{"compound": "AlB2-type NbB2", "space_group": "P6/mmm, hexagonal", "method": "PBEsol", "intrinsic resistivity at 300 K [μΩ-cm]": 8.5, "measured": "resistivity = 32 μΩ cm (AlB2 type, 298 K)"}
{"compound": "InCl3", "space_group": "C2/m", "method": "r2SCAN+D3(BJ)", "mean atomic volume [Å^3/atom]": 26.6}
{"compound": "AgAl3", "space_group": "P2_1/m, monoclinic", "method": "r2SCAN", "cell length a [Å]": 5.625, "length of lattice vector b [Å]": 2.901, "cell length c [Å]": 8.402, "density [g/cc]": 4.823, "average distance from each atom to its closest neighbor [Å]": 2.781, "interaxial angle β in the conventional cell [degrees]": 108.5}
{"compound": "Ru2NiAl3", "space_group": "Cmmm, orthorhombic", "method": "rSCAN", "electronic DOS in a window of about ±0.2 eV centered on the Fermi energy [states/eV per atom]": 0.232}